Computed values

a-InGaZnO₄ model prepared by cooling at 3 K/ps, Ga atom (bonded to 5 O; 2.94 Å from the defect) at an O vacancy holding one H (charge +1; as H on metal; the missing O was bonded to 3 In; nearest metals In at 1.9 Å, In at 2.2 Å, In at 2.3 Å, Ga at 2.9 Å and Ga at 3.5 Å) / DFT (r2SCAN) (remark: not checked against measurements; a learned potential made the glass; without the cell's charged background, about 0.2 eV higher per unit of positive charge; with the core hole its sign may differ) / initial-state Ga 1s core-level binding energy shift relative to the Ga average in the defect-free film 0.13 eV / initial-state contribution to the Ga 1s binding energy shift, referenced to the same atom with no defect present 0.25 eV